Calculated properties

Calculations on KNaO6At2 in R3 with DFT (LDA) (remark: doubtful) yield a mixing energy relative to KO₃At and NaO₃At in the R3c structure of 16.06 meV atom⁻¹.